Relaxed structures from a DFT study of Cr on Si's site at the C core of the Frank partial of vacancy type in SiC (P63mc)

They can include metastable forms and reference structures, such as a clean host or a free molecule. Learned potentials proposed many of the starting structures, and made any amorphous part.

The defect in the dipole's cell (C360CrSi359, charge -2, net moment 2 μB), relaxed in r2SCAN:
720
Lattice="15.9459 -19.0004 0.0069 16.0182 19.0004 0.1043 0 0 12.3107" pbc="T T T"
C 15.935 -9.073 0.032
Si 19.474 -8.436 0.048
C 14.194 -6.485 0.047
C 21.252 -9 0.051
C 19.48 -6.548 0.065
Si 15.98 -5.926 0.062
Si 21.235 -5.865 0.07
C 16.029 -4.057 0.091
C 21.252 -4.001 0.085
C 10.7 -3.701 0.06
Si 17.794 -3.435 0.095
Si 12.536 -3.317 0.092
C 17.873 -1.563 0.126
Si 16.132 -0.931 0.136
Si 21.357 -0.906 0.126
C 9.008 2.861 0.078
C 14.294 3.413 0.135
C 19.493 3.422 0.129
Si 10.719 3.72 0.12
Si 21.254 3.981 0.124
Si 16.032 4.056 0.128
C 10.695 5.599 0.095
Si 7.126 5.735 0.059
C 21.279 5.848 0.099
C 16.013 5.931 0.107
Si 12.455 6.37 0.101
Si 17.773 6.569 0.103
C 7.129 7.649 0.06
C 12.469 8.253 0.087
C 17.769 8.462 0.087
Si 10.66 8.679 0.078
Si 15.992 9.076 0.086
C 10.662 10.562 0.064
C 12.669 -1.493 0.162
Si 10.948 -0.803 0.201
Cr 8.841 0.813 0.239
C 16.119 0.933 0.159
C 21.259 0.919 0.231
C 10.97 0.966 0.217
Si 19.534 1.548 0.174
Si 14.38 1.551 0.172
Si 6.241 0.182 1.35
C 4.403 -0.373 1.44
C 25.278 0.462 1.433
C 16.781 -16.756 1.493
C 18.62 -14.204 1.533
C 13.236 -14.036 1.516
Si 15.033 -13.489 1.526
C 15.043 -11.569 1.55
C 9.732 -11.097 1.528
Si 13.286 -10.82 1.544
C 7.943 -8.386 1.512
Si 11.511 -8.143 1.544
C 6.153 -5.681 1.495
Si 7.957 -5.222 1.487
C 7.976 -3.326 1.455
C 2.603 -2.915 1.473
Si 4.425 -2.318 1.46
Si 0.779 0.319 1.458
Si 27.187 0.527 1.528
C 6.332 2.261 1.512
Si 2.666 2.87 1.493
Si 20.411 -13.525 1.555
C 20.402 -11.591 1.576
Si 18.61 -10.999 1.566
C 18.598 -9.098 1.581
C 13.265 -8.927 1.558
C 23.924 -8.751 1.6
Si 16.83 -8.456 1.577
Si 22.119 -8.308 1.595
C 16.843 -6.567 1.597
C 22.117 -6.44 1.606
C 11.515 -6.261 1.559
Si 18.61 -5.936 1.606
Si 13.335 -5.825 1.586
Si 23.864 -5.709 1.601
C 18.646 -4.064 1.628
C 13.392 -3.977 1.623
C 23.842 -3.891 1.601
Si 15.176 -3.411 1.633
Si 20.397 -3.402 1.63
Si 9.799 -3.011 1.603
Si 25.491 -2.968 1.598
C 29.105 -2.936 1.585
Si 24.227 -1.087 1.561
C 30.888 -0.309 1.569
C 27.37 2.522 1.584
Si 29.188 3.025 1.596
Si 8.057 3.262 1.599
Si 23.882 3.792 1.588
C 8.035 5.202 1.605
C 23.936 5.646 1.602
C 13.372 5.842 1.644
C 18.643 5.931 1.645
Si 25.756 6.002 1.615
Si 9.779 6.087 1.625
Si 15.125 6.534 1.642
Si 20.42 6.504 1.637
C 9.798 7.977 1.618
Si 7.984 8.368 1.6
C 15.123 8.422 1.628
C 20.419 8.389 1.623
Si 23.994 8.723 1.618
Si 13.328 8.939 1.623
Si 18.656 9.073 1.624
C 13.317 10.84 1.608
C 18.638 10.971 1.612
Si 11.508 11.299 1.602
Si 22.197 11.414 1.613
Si 16.854 11.629 1.609
C 11.492 13.214 1.594
C 16.831 13.549 1.595
Si 13.212 14.088 1.591
Si 18.626 14.165 1.593
Si 14.964 16.753 1.576
C 15.268 -1.548 1.67
C 20.491 -1.544 1.66
Si 13.535 -0.904 1.69
Si 18.733 -0.933 1.666
C 13.538 0.935 1.711
C 18.687 0.929 1.706
Si 11.77 1.509 1.729
Si 16.955 1.563 1.693
C 11.675 3.33 1.677
C 16.897 3.441 1.668
C 22.096 3.357 1.666
Si 13.403 3.987 1.668
Si 18.645 4.053 1.665
C 9.886 -1.179 1.76
Si 22.182 1.5 1.799
C 8.661 -0.162 2.121
C 7.219 -0.62 2.724
Si 24.469 1.267 2.931
C 14.042 -16.692 3.028
Si 15.873 -16.101 3.037
C 8.826 -5.952 3.038
Si 5.296 -4.961 3.028
C 5.314 -3.033 3.004
Si 7.143 -2.539 2.957
C 1.687 -0.331 3.001
Si 3.522 0.294 2.977
C 3.576 2.231 3.031
Si 5.403 2.9 3.046
C 15.915 -14.173 3.062
Si 17.715 -13.56 3.075
Si 12.383 -13.297 3.058
C 17.718 -11.638 3.099
C 12.386 -11.382 3.079
Si 15.944 -10.97 3.093
Si 21.267 -10.89 3.122
Si 10.637 -10.568 3.069
C 15.935 -9.073 3.11
C 21.253 -9 3.129
C 10.599 -8.676 3.078
Si 14.177 -8.363 3.102
Si 19.474 -8.436 3.125
Si 24.797 -8.041 3.14
Si 8.844 -7.849 3.053
C 14.194 -6.485 3.122
C 19.481 -6.548 3.142
C 24.798 -6.171 3.14
Si 15.98 -5.927 3.138
Si 21.236 -5.865 3.147
Si 10.654 -5.569 3.099
Si 26.517 -5.263 3.139
C 10.7 -3.708 3.14
Si 22.991 -3.312 3.139
C 26.489 -3.336 3.136
Si 28.155 -2.33 3.121
C 23.156 -1.42 3.122
C 28.067 -0.271 3.083
Si 29.956 0.352 3.107
C 24.705 3.097 3.111
Si 26.544 3.322 3.13
C 5.383 4.868 3.088
Si 7.123 5.733 3.132
Si 23.078 6.325 3.149
C 7.129 7.647 3.136
C 10.662 10.562 3.142
Si 14.171 11.551 3.145
Si 19.532 11.58 3.15
C 14.141 13.491 3.133
C 19.514 13.494 3.136
Si 15.92 14.184 3.132
C 15.891 16.111 3.119
Si 17.711 16.745 3.114
C 16.029 -4.057 3.165
C 21.253 -4.001 3.162
Si 17.794 -3.435 3.171
Si 12.539 -3.329 3.165
C 17.871 -1.563 3.2
C 12.671 -1.504 3.229
Si 16.13 -0.931 3.206
Si 21.359 -0.906 3.202
C 16.115 0.934 3.228
Si 19.538 1.549 3.249
Si 14.374 1.553 3.234
C 8.985 2.866 3.185
C 14.295 3.414 3.208
C 19.494 3.422 3.206
Si 10.731 3.744 3.201
Si 21.255 3.981 3.201
Si 16.033 4.056 3.203
C 26.605 5.25 3.152
C 10.688 5.606 3.177
C 21.279 5.848 3.177
C 16.012 5.931 3.184
Si 12.457 6.373 3.178
Si 17.773 6.569 3.181
C 23.078 8.203 3.156
C 12.468 8.253 3.165
C 17.769 8.462 3.166
Si 10.659 8.679 3.155
Si 21.322 8.952 3.161
Si 15.992 9.076 3.164
C 21.3 10.842 3.153
C 15.972 10.979 3.151
Si 10.95 -0.862 3.263
C 11.021 0.922 3.316
C 21.262 0.919 3.307
Si 9.201 1.023 3.429
Si 6.347 0.199 4.346
C 7.989 -3.331 4.523
C 2.614 -2.908 4.55
Si 4.443 -2.315 4.53
C 4.476 -0.367 4.471
Si 0.774 0.32 4.542
C 25.277 0.462 4.511
C 16.779 -16.755 4.574
C 18.618 -14.202 4.612
C 13.236 -14.036 4.594
Si 15.033 -13.489 4.605
Si 20.409 -13.522 4.632
C 15.044 -11.569 4.627
C 9.732 -11.097 4.606
Si 18.609 -10.998 4.644
Si 13.287 -10.821 4.621
C 13.266 -8.928 4.635
C 7.944 -8.387 4.592
Si 11.512 -8.145 4.622
C 11.518 -6.264 4.637
C 6.158 -5.681 4.572
Si 7.965 -5.229 4.563
Si 24.226 -1.087 4.639
Si 27.186 0.527 4.607
C 6.347 2.277 4.575
Si 2.663 2.874 4.572
C 20.402 -11.59 4.654
C 18.598 -9.097 4.659
C 23.923 -8.749 4.677
Si 16.83 -8.456 4.654
Si 22.118 -8.307 4.672
C 16.844 -6.567 4.674
C 22.116 -6.439 4.684
Si 18.61 -5.936 4.683
Si 13.337 -5.828 4.663
Si 23.864 -5.709 4.679
C 18.647 -4.065 4.704
C 13.397 -3.98 4.698
C 23.842 -3.891 4.679
Si 15.181 -3.414 4.707
Si 20.398 -3.402 4.706
Si 9.81 -3.01 4.682
Si 25.491 -2.968 4.676
C 29.105 -2.936 4.664
C 15.275 -1.551 4.742
C 20.493 -1.544 4.735
Si 18.737 -0.934 4.739
C 30.886 -0.308 4.651
C 27.37 2.522 4.663
Si 29.187 3.025 4.675
Si 8.038 3.302 4.698
C 11.682 3.325 4.748
C 16.9 3.441 4.742
C 22.096 3.357 4.744
Si 23.881 3.792 4.666
Si 13.412 3.991 4.742
Si 18.647 4.054 4.741
C 8.03 5.216 4.688
C 23.936 5.646 4.68
C 13.374 5.844 4.721
C 18.644 5.932 4.722
Si 25.756 6.001 4.693
Si 9.777 6.097 4.707
Si 15.128 6.536 4.72
Si 20.42 6.504 4.715
C 9.797 7.982 4.696
Si 7.982 8.371 4.677
C 15.124 8.423 4.706
C 20.419 8.389 4.703
Si 23.995 8.722 4.697
Si 13.329 8.941 4.701
Si 18.656 9.074 4.703
C 13.317 10.841 4.686
C 18.639 10.972 4.692
Si 11.508 11.3 4.68
Si 22.199 11.412 4.691
Si 16.855 11.631 4.687
C 11.492 13.215 4.672
C 16.834 13.552 4.674
Si 13.212 14.089 4.669
Si 18.631 14.169 4.671
Si 14.964 16.754 4.656
C 9.941 -1.178 4.848
Si 13.545 -0.91 4.76
C 13.564 0.931 4.785
C 18.691 0.929 4.778
Si 11.821 1.509 4.822
Si 16.961 1.563 4.761
Si 22.181 1.5 4.878
C 8.76 -0.076 5.124
C 7.284 -0.566 5.736
Si 7.179 -2.511 6.015
Si 3.57 0.3 6.038
Si 24.468 1.268 6.009
C 14.042 -16.692 6.107
Si 15.873 -16.1 6.116
C 15.915 -14.172 6.141
Si 12.383 -13.297 6.136
Si 10.637 -10.568 6.147
Si 8.846 -7.847 6.131
C 8.831 -5.949 6.117
Si 5.31 -4.948 6.105
C 5.342 -3.007 6.077
C 1.716 -0.326 6.068
C 3.588 2.234 6.103
Si 5.41 2.902 6.121
Si 17.715 -13.558 6.153
C 17.718 -11.637 6.177
C 12.386 -11.381 6.157
Si 15.944 -10.969 6.171
Si 21.265 -10.886 6.2
C 15.936 -9.073 6.187
C 21.251 -8.997 6.207
C 10.6 -8.676 6.156
Si 14.178 -8.364 6.18
Si 19.473 -8.435 6.203
Si 24.797 -8.04 6.218
C 14.196 -6.487 6.199
C 19.479 -6.547 6.22
C 24.797 -6.17 6.218
Si 15.982 -5.928 6.214
Si 21.235 -5.864 6.225
Si 10.66 -5.568 6.176
Si 26.517 -5.263 6.217
C 16.033 -4.059 6.24
C 21.252 -4 6.24
C 10.711 -3.705 6.215
Si 17.798 -3.436 6.247
Si 12.551 -3.332 6.241
Si 22.99 -3.311 6.217
C 26.489 -3.335 6.214
Si 28.155 -2.329 6.199
C 23.155 -1.419 6.201
C 28.066 -0.271 6.162
Si 29.956 0.353 6.187
C 24.704 3.097 6.189
Si 26.543 3.322 6.208
C 5.385 4.87 6.164
C 26.605 5.25 6.23
Si 7.119 5.746 6.214
Si 23.078 6.326 6.227
C 7.127 7.655 6.214
C 23.078 8.204 6.235
C 12.469 8.256 6.243
C 17.77 8.463 6.245
Si 10.659 8.682 6.233
Si 21.323 8.954 6.24
Si 15.993 9.078 6.242
C 10.662 10.564 6.22
C 21.303 10.846 6.233
C 15.973 10.981 6.229
Si 14.172 11.553 6.223
Si 19.537 11.585 6.227
C 14.144 13.493 6.211
C 19.524 13.505 6.213
Si 15.924 14.188 6.21
C 15.898 16.116 6.197
Si 17.723 16.75 6.191
C 17.882 -1.565 6.273
C 12.701 -1.508 6.306
Si 10.99 -0.86 6.343
Si 16.146 -0.932 6.276
Si 21.357 -0.906 6.28
C 16.137 0.932 6.298
Si 19.535 1.548 6.327
Si 14.409 1.555 6.304
C 8.996 2.869 6.261
C 14.303 3.415 6.281
C 19.493 3.422 6.284
Si 10.742 3.751 6.278
Si 21.254 3.981 6.28
Si 16.039 4.058 6.278
C 10.691 5.61 6.252
C 21.279 5.848 6.255
C 16.015 5.933 6.261
Si 12.461 6.377 6.256
Si 17.775 6.57 6.258
C 11.06 0.928 6.393
C 21.259 0.918 6.386
Si 9.238 1.028 6.523
Si 6.379 0.235 7.436
C 4.506 -0.356 7.544
C 16.785 -16.754 7.649
C 6.165 -5.67 7.65
Si 7.971 -5.215 7.641
C 8.004 -3.31 7.597
C 2.628 -2.901 7.626
Si 4.462 -2.302 7.608
Si 0.791 0.322 7.615
C 25.276 0.463 7.589
Si 2.67 2.873 7.649
C 18.62 -14.203 7.689
C 13.236 -14.035 7.672
Si 15.033 -13.489 7.683
Si 20.41 -13.523 7.711
C 15.044 -11.569 7.705
C 20.402 -11.59 7.732
C 9.732 -11.096 7.684
Si 18.609 -10.998 7.722
Si 13.287 -10.821 7.699
C 18.597 -9.097 7.737
C 13.266 -8.928 7.713
Si 16.829 -8.456 7.732
C 7.945 -8.382 7.671
Si 11.513 -8.145 7.7
C 11.52 -6.265 7.713
Si 13.34 -5.831 7.74
C 29.107 -2.934 7.741
Si 24.225 -1.087 7.717
C 30.895 -0.306 7.725
Si 27.186 0.528 7.684
C 6.361 2.289 7.653
C 27.37 2.523 7.741
Si 23.881 3.792 7.744
C 11.493 13.216 7.75
Si 13.213 14.09 7.747
Si 18.638 14.176 7.749
Si 14.968 16.756 7.733
C 23.923 -8.747 7.755
Si 22.117 -8.306 7.75
C 16.842 -6.566 7.753
C 22.115 -6.438 7.762
Si 18.609 -5.935 7.762
Si 23.863 -5.709 7.757
C 18.646 -4.064 7.783
C 13.405 -3.985 7.773
C 23.841 -3.891 7.757
Si 15.189 -3.416 7.784
Si 20.397 -3.402 7.785
Si 9.827 -3.002 7.758
Si 25.49 -2.967 7.754
C 15.305 -1.555 7.813
C 20.491 -1.544 7.815
Si 13.589 -0.91 7.826
Si 18.734 -0.935 7.82
C 13.615 0.931 7.846
Si 16.958 1.561 7.845
Si 29.187 3.025 7.753
Si 8.05 3.317 7.774
C 11.699 3.338 7.817
C 16.898 3.44 7.822
C 22.095 3.357 7.822
Si 13.425 3.998 7.818
Si 18.646 4.053 7.82
C 8.031 5.225 7.763
C 23.936 5.646 7.758
C 13.38 5.849 7.798
C 18.644 5.931 7.8
Si 25.756 6.002 7.771
Si 9.78 6.1 7.785
Si 15.132 6.539 7.798
Si 20.42 6.504 7.793
C 9.797 7.984 7.773
Si 7.982 8.375 7.755
C 15.125 8.425 7.783
C 20.419 8.39 7.781
Si 23.995 8.725 7.776
Si 13.33 8.943 7.779
Si 18.657 9.077 7.781
C 13.318 10.843 7.764
C 18.641 10.976 7.769
Si 11.508 11.301 7.758
Si 22.202 11.42 7.769
Si 16.857 11.634 7.765
C 16.839 13.556 7.751
C 9.977 -1.17 7.913
C 18.689 0.928 7.86
Si 11.893 1.527 7.875
Si 22.179 1.499 7.956
C 8.8 -0.057 8.167
C 7.327 -0.539 8.827
Si 7.197 -2.486 9.099
C 1.723 -0.325 9.143
Si 3.584 0.3 9.119
Si 24.467 1.267 9.088
C 14.044 -16.691 9.183
Si 15.875 -16.1 9.192
C 15.916 -14.173 9.218
Si 17.716 -13.56 9.231
Si 12.383 -13.296 9.214
C 12.385 -11.38 9.234
Si 15.944 -10.969 9.249
Si 10.637 -10.566 9.225
C 10.599 -8.672 9.234
Si 8.845 -7.838 9.211
C 8.83 -5.934 9.199
Si 5.316 -4.936 9.183
C 5.354 -2.993 9.155
C 28.068 -0.271 9.238
C 3.595 2.234 9.18
Si 5.418 2.899 9.205
C 5.388 4.869 9.242
C 17.719 -11.638 9.255
Si 21.265 -10.886 9.278
C 15.935 -9.073 9.266
C 21.251 -8.997 9.285
Si 14.177 -8.363 9.259
Si 19.473 -8.434 9.281
Si 24.797 -8.04 9.296
C 14.194 -6.485 9.281
C 19.479 -6.547 9.299
C 24.798 -6.17 9.295
Si 15.98 -5.927 9.295
Si 21.235 -5.864 9.303
Si 10.663 -5.567 9.251
Si 26.518 -5.262 9.295
C 16.03 -4.057 9.324
C 21.251 -4 9.318
C 10.72 -3.71 9.287
Si 17.795 -3.435 9.328
Si 12.563 -3.335 9.316
Si 22.99 -3.311 9.295
C 26.489 -3.335 9.291
Si 28.155 -2.329 9.276
C 23.154 -1.419 9.279
Si 29.959 0.354 9.261
C 9.019 2.893 9.326
C 24.704 3.097 9.267
Si 26.543 3.322 9.286
C 26.605 5.25 9.308
C 10.698 5.615 9.328
Si 7.12 5.748 9.293
C 21.279 5.848 9.333
C 16.015 5.932 9.34
Si 23.078 6.326 9.304
Si 12.464 6.378 9.335
Si 17.775 6.57 9.336
C 7.127 7.657 9.291
C 23.078 8.205 9.312
C 12.47 8.257 9.32
C 17.77 8.463 9.321
Si 10.66 8.682 9.312
Si 21.323 8.957 9.317
Si 15.993 9.079 9.32
C 10.662 10.564 9.297
C 21.305 10.85 9.31
C 15.973 10.982 9.305
Si 14.173 11.553 9.301
Si 19.539 11.589 9.305
C 14.145 13.494 9.287
C 19.53 13.511 9.291
Si 15.926 14.189 9.287
C 15.901 16.117 9.273
Si 17.728 16.752 9.267
C 17.877 -1.564 9.358
C 12.761 -1.518 9.362
Si 11.083 -0.854 9.371
Si 16.138 -0.933 9.366
Si 21.356 -0.906 9.359
C 11.164 0.937 9.412
C 16.128 0.931 9.388
Si 19.533 1.548 9.407
Si 14.395 1.551 9.4
C 14.299 3.413 9.364
C 19.492 3.421 9.362
Si 10.761 3.76 9.355
Si 21.253 3.981 9.358
Si 16.036 4.056 9.359
C 21.258 0.918 9.464
Si 9.376 1.095 9.498
C 4.504 -0.357 10.627
Si 6.416 0.24 10.605
C 16.785 -16.755 10.725
C 13.236 -14.035 10.749
C 7.944 -8.383 10.747
C 6.165 -5.662 10.729
Si 7.967 -5.189 10.727
C 8 -3.262 10.698
C 2.624 -2.902 10.703
Si 4.459 -2.3 10.69
Si 0.788 0.32 10.688
C 25.277 0.462 10.666
C 6.366 2.291 10.737
Si 2.671 2.87 10.726
C 18.621 -14.204 10.766
Si 15.033 -13.489 10.76
Si 20.412 -13.525 10.79
C 15.043 -11.569 10.783
C 20.403 -11.591 10.809
C 9.732 -11.096 10.761
Si 18.61 -10.999 10.799
Si 13.287 -10.82 10.777
C 18.598 -9.098 10.814
C 13.265 -8.927 10.791
C 23.924 -8.749 10.833
Si 16.83 -8.456 10.81
Si 22.118 -8.307 10.828
Si 11.512 -8.142 10.778
C 16.843 -6.567 10.831
C 22.116 -6.439 10.839
C 11.517 -6.261 10.793
Si 18.609 -5.935 10.84
Si 13.336 -5.825 10.823
Si 23.864 -5.709 10.835
C 23.841 -3.891 10.834
Si 9.838 -3 10.821
Si 25.491 -2.968 10.832
C 29.107 -2.934 10.817
Si 24.225 -1.087 10.795
C 30.893 -0.307 10.8
Si 27.187 0.528 10.761
C 27.37 2.522 10.818
Si 29.188 3.025 10.829
Si 23.881 3.792 10.821
C 8.033 5.224 10.834
C 23.936 5.646 10.835
Si 25.756 6.003 10.849
Si 7.983 8.371 10.834
C 13.318 10.842 10.841
C 18.64 10.975 10.844
Si 11.508 11.3 10.835
Si 22.204 11.424 10.847
Si 16.857 11.633 10.842
C 11.493 13.215 10.827
C 16.838 13.555 10.828
Si 13.213 14.09 10.824
Si 18.636 14.175 10.827
Si 14.968 16.755 10.809
C 18.646 -4.064 10.863
C 13.396 -3.976 10.862
Si 15.181 -3.413 10.868
Si 20.397 -3.402 10.863
C 15.281 -1.551 10.908
C 20.49 -1.544 10.894
C 10.087 -1.186 10.903
Si 13.552 -0.908 10.932
Si 18.733 -0.934 10.901
C 18.687 0.929 10.94
Si 16.955 1.562 10.929
Si 8.064 3.303 10.862
C 11.689 3.33 10.902
C 16.896 3.44 10.902
C 22.095 3.357 10.899
Si 13.413 3.99 10.901
Si 18.644 4.053 10.899
C 13.377 5.844 10.877
C 18.644 5.931 10.878
Si 9.782 6.094 10.865
Si 15.128 6.536 10.876
Si 20.42 6.504 10.87
C 9.799 7.982 10.851
C 15.124 8.423 10.86
C 20.419 8.39 10.857
Si 23.995 8.725 10.852
Si 13.33 8.941 10.857
Si 18.657 9.076 10.857
C 9.141 -0.039 10.956
C 13.575 0.931 10.95
Si 11.826 1.51 11.001
Si 22.18 1.499 11.033
C 5.325 -3.017 12.24
Si 7.149 -2.45 12.226
C 7.056 -0.519 12.166
C 1.707 -0.33 12.22
Si 3.558 0.293 12.198
Si 24.468 1.267 12.165
C 14.043 -16.692 12.26
Si 15.874 -16.101 12.268
C 15.916 -14.173 12.295
Si 17.716 -13.56 12.308
Si 12.383 -13.297 12.291
C 17.718 -11.638 12.332
C 12.385 -11.381 12.312
Si 15.944 -10.969 12.326
Si 10.637 -10.566 12.303
C 10.599 -8.673 12.311
Si 14.177 -8.363 12.336
Si 8.843 -7.842 12.286
C 8.826 -5.942 12.273
Si 10.655 -5.563 12.331
Si 5.302 -4.943 12.263
C 28.068 -0.271 12.315
Si 29.958 0.353 12.338
C 3.588 2.23 12.259
Si 5.415 2.894 12.284
C 24.705 3.097 12.344
C 5.387 4.865 12.322
C 15.895 16.113 12.35
Si 17.719 16.747 12.343
Si 21.267 -10.89 12.355
Si 24.797 -8.042 12.374
C 24.798 -6.171 12.373
Si 26.518 -5.263 12.372
Si 22.991 -3.312 12.373
C 26.49 -3.336 12.368
Si 28.155 -2.33 12.353
C 23.155 -1.42 12.356
Si 26.544 3.322 12.363
C 26.605 5.25 12.385
Si 23.078 6.326 12.382
C 23.078 8.204 12.388
Si 21.322 8.955 12.392
C 21.302 10.847 12.384
C 15.972 10.98 12.382
Si 14.172 11.552 12.378
Si 19.535 11.584 12.382
C 14.142 13.492 12.365
C 19.519 13.5 12.369
Si 15.923 14.186 12.364
